{"compound": "4H-silicon carbide", "system": "Pt substitutional on Si, 4H polytype, charge 0, spin 1, on the hexagonal site of Si, about Cs symmetry, nucleus: C with 4 Si at 1.88 to 1.89 Å, 4.76 Å from the atom with the most spin, mean of 4 alike", "method": "PBEsol on HSE06 geometries", "remark": "the ground state is unsure", "¹³C isotropic hyperfine parameter a_iso [MHz]": 7.33, "axial component b of the carbon-13 hyperfine tensor (A∥ = a + 2b) [MHz]": 1.21, "spin density integrated over the atom's Voronoi cell [electrons]": 0.023}
{"compound": "C", "space_group": "Fd-3m", "system": "Cr on C's site, charge -1, spin 1/2, about D2d symmetry, nucleus: C with 4 C at 1.50 to 1.56 Å, 2.56 Å from the atom with the most spin, mean of 4 alike", "method": "DD-PBE0 on HSE06 geometries", "¹³C isotropic hyperfine parameter a_iso [MHz]": 31.4, "axial component b of the carbon-13 hyperfine tensor (A∥ = a + 2b) [MHz]": 2.07, "spin density integrated over the atom's Voronoi cell [electrons]": 0.015}